| formula | space group | case | method | formation energy per atom [eV/atom] |
|---|---|---|---|---|
| AlGa7O12 | P-1 | - | r2SCAN+rVV10 | -2.30 |
| Sn3CrAg8Te4S8 | Fmm2 | - | r2SCAN+rVV10 | -0.23 |
| Cu2BeGeSe4 | I-42m | - | DFT-HSE06 | -0.48 |
| Hf2HoNaO6 | Imm2 | - | r2SCAN+rVV10 | -3.59 |
| Pt4La4Sr | Pnma | spin-restricted | DFT-r2SCAN | -1.09 |
| Cs2NiO2 | I4/mmm | - | DFT-r2SCAN | -1.30 |
| AlTaO4 (aluminium tantalate) | Cmmm | - | DFT-HSE06 | -2.99 |
| ReY8Si7O28 | P1 | - | DFT-r2SCAN | -3.34 |
| CuMnVO4 | Cmcm | - | r2SCAN+U+rVV10 | -1.94 |
| Bi24ZrSb7Te48 | Cm | - | r2SCAN+rVV10 | -0.21 |
| BaBe2Si2O7 | Pmn21 | - | DFT-r2SCAN | -3.15 |
| Na2MnSiO4 (sodium manganese orthosilicate) | Pc | - | r2SCAN+U | -2.48 |
| Sn5Ti6 | P63/mmc | - | DFT-r2SCAN | -0.40 |
| VW3 | Fm-3m | - | DFT-PBEsol | -0.09 |
| V5Li9Si2O16 | P-1 | - | r2SCAN+U | -2.56 |
| Mg3In2Se6 | R3 | - | r2SCANh | -1.14 |
| Nb5Sr2O9 | P4/mmm | - | DFT-r2SCAN | -2.80 |
| Cu4RbSe3 | P4/mmm | - | DFT-r2SCAN | -0.45 |
| orthorhombic perovskite calcium tantalum oxynitride | - | - | DFT-r2SCAN | -2.62 |
| TiHfAs | I4/mmm | - | DFT-r2SCAN | -0.99 |
| NbKS2 | P63/mmc | - | DFT-r2SCAN | -1.40 |
| TaTi3N | Pm-3m | - | DFT-r2SCAN | -0.80 |
| Fe4Si | I4/m | - | DFT-r2SCAN | -0.12 |
| Al5CuO8 | F-43m | - | r2SCAN+rVV10 | -2.95 |